Simulation summary

monoclinic InTaO4(110)/tetragonal CuGaS2(110) interface / r2SCAN+rVV10 with HSE06 band edges / ΔE_v (InTaO4 relative to CuGaS2): -2.63 eV / ΔE_c (InTaO4 relative to CuGaS2): 0.547 eV
rhombohedral Sb2Te3(0001) on top of tetragonal BiOF(001) / r2SCAN+rVV10 / ideal work of separation (W_sep): 0.311 J/m2 / minimum distance across the interface d_min: 3.41 Å / interface dipole: -0.163 eV
cubic YPd3(100)/orthorhombic CaH2(001) / r2SCAN+rVV10 with HSE06 band edges (remark: this method failed a lab check: a barrier's change between two metals on one substrate) / Schottky barrier to the conduction band: 1.37 eV / Schottky barrier to the valence band: 2.76 eV
hexagonal AlN(10-10)/cubic NaF(100) interface / r2SCAN+rVV10 with HSE06 band edges / ΔE_v (AlN relative to NaF): 4.72 eV / ΔE_c (AlN relative to NaF): 1.53 eV
Fm-3m Au(111) on I41/amd TiO2(101), fit 2 / r2SCAN+rVV10 / minimum distance across the interface d_min: 2.49 Å / interface dipole: 0.110 eV
Al in Ag at 550 K / r2SCAN meta-GGA / free energy of grain boundary segregation: -0.138 eV / solute segregation energy at the strongest trapping site: -0.236 eV / misfit volume ΔV: -2.46 Å^3
tetragonal BaTiO3(100)/cubic Ge(100) interface / r2SCAN+rVV10 with HSE06 band edges / ΔE_v (BaTiO3 relative to Ge): -3.08 eV / ΔE_c (BaTiO3 relative to Ge): -0.470 eV; vs experimental value: the interface of Ge with BaTiO3: conduction band offset = 0.1 eV (in size, approximate; epitaxial a-axis film on Ge with half-monolayer Sr template)
cubic CoO(100)/cubic InP(100) interface / r2SCAN+rVV10 with HSE06 band edges / ΔE_v (CoO relative to InP): -0.538 eV / ΔE_c (CoO relative to InP): 1.69 eV
orthorhombic BaPdS2(010) on top of GaSe(0001) [P63/mmc], coincidence cell 2 / r2SCAN+rVV10 / ideal work of separation (W_sep): 0.310 J/m2 / minimum distance across the interface d_min: 3.35 Å / interface dipole: -0.482 eV
Fm-3m CaF2(111) on P41212 TeO2(110) / r2SCAN+rVV10 with HSE06 band edges / ΔE_v (CaF2 relative to TeO2): -3.04 eV / ΔE_c (CaF2 relative to TeO2): 2.32 eV
hexagonal NbAu2(10-10) on top of trigonal SrMg2N2(0001) / r2SCAN+rVV10 / minimum distance across the interface d_min: 1.98 Å / interface dipole: 2.52 eV
hexagonal Cd(10-10)/hexagonal CaTa4O11(11-20), coincidence cell 3 / r2SCAN+rVV10 with HSE06 band edges (remark: this method failed a lab check: a barrier's change between two metals on one substrate) / Schottky barrier to the conduction band: 1.11 eV / Schottky barrier to the valence band: 3.84 eV